compound & symmetry & case & theory & remark & result \\
\hline
InSb$_{3}$Te$_{6}$ & - & bismuth dopant on a tellurium site (site 5 of 6) in a sheet, 1/12 substitution & DFT (LDA) & doubtful & vacuum work function 4.79 eV \\
Au2O3 & Fdd2 & (010) surface, 9.6 Å film & DFT-PBE & - & VBM depth below vacuum 6.59 eV \\